{"compound": "a parallel bilayer of InSe in AbbA AbbA stacking", "system": "at -1% biaxial strain, sites lettered from the bottom, anions in capitals", "method": "optB86b-vdW", "remark": "not checked against measurements; sensitive to the choice of valence shells", "energy relative to AbbA BccB stacking [meV per unit cell]": 87.73, "interlayer spacing between the facing atomic planes [Å]": 3.761}
{"compound": "bulk LiF crystal", "space_group": "Fm-3m", "system": "etch reaction LiF(s) + HNMe2(g) → Li(NMe2)(g) + HF(g)", "method": "RPBE//r2SCAN+rVV10", "remark": "only r2SCAN+rVV10 has a lab check's verdict", "overall reaction energy per atom removed [eV]": 4.01}